formula; theory; remark; result
Si0.5La0.35B0.15O1.07N0.46 glass; r²SCAN with HSE06's shift; a learned potential made the glass; index of refraction at 633 nm 1.899
Si0.545Al0.405Y0.05O0.89N0.59 glass; HSE06 hybrid DFT; a learned potential made the glass; calculated band gap including tail states 4.08 eV
Te58Se37As5 glass; r²SCAN+rVV10; a learned potential made the glass; "gravimetric density 5.270 g/cm^3; elastic modulus 17.6 GPa; mean number of nearest neighbours 2.22; average bond distance 2.655 Å; E_form 0.0959 eV atom⁻¹"
SiO2-Y2O3-Ta2O5-Al2O3 glass (molar ratio 51.9:21.5:17.8:8.9); r2SCAN meta-GGA; a learned potential made the glass; E_form -3.199 eV atom⁻¹
glassy Ni48Co29B12Fe11; r2SCAN meta-GGA; a learned potential made the glass; "gravimetric density 8.469 g/cm^3; mean number of nearest neighbours 12.1; average bond distance 2.436 Å; E_form 0.0281 eV atom⁻¹"
MgO-Al2O3-TiO2 glass (molar ratio 71.5:21.2:7.3); r2SCAN meta-GGA; a learned potential made the glass; E_form -2.937 eV atom⁻¹
amorphous Ta50La40Hf10 oxide; r2SCAN meta-GGA; a learned potential made the glass; static k value 18.8
amorphous Zn56Ge30Al14 oxide; r2SCAN meta-GGA; a learned potential made the glass; static k value 10.2
ZrO2-TiO2-Al2O3 glass (molar ratio 50.3:47.2:2.6); r²SCAN+rVV10; a learned potential made the glass; "gravimetric density 4.726 g/cm^3; elastic modulus 128 GPa; mean cation coordination number 6.11; average bond distance 2.044 Å; E_form -3.47 eV atom⁻¹"
amorphous Si72B22Mg6 oxide; r2SCAN meta-GGA; a learned potential made the glass; static k value 3.96
amorphous Ga29In29Si29Zn13 oxide; r2SCAN meta-GGA; a learned potential made the glass; static k value 10.4
Se50Te29Ge21 glass; r²SCAN with HSE06's shift; "a learned potential made the glass; this method failed a lab check: Tauc gap, between like materials"; calculated E_g (Tauc) 1.18 eV